crystal  space group  theory  result
LiLuO₂  I4₁/amd, no. 141  HSE06  calculated band-gap energy 5.8 eV
Ta₃Mo₅C₄N₄  Pmm2, no. 25  r2SCAN  volumetric mass density 11.16 g cm⁻³; formation energy with respect to competing phases 20 meV/atom; cohesive energy of the solid 7.01 eV atom⁻¹; density of states at the Fermi level 0.14 per eV per atom